Compound, Space group, Method, Density [g/cm³], Energy above competing phases [meV/atom], Cohesive energy [eV/atom], States at Fermi level [per eV per atom]
SrAu₃Al₃, Pmmn, r2SCAN meta-GGA, 9.16, 16, 3.89, 0.28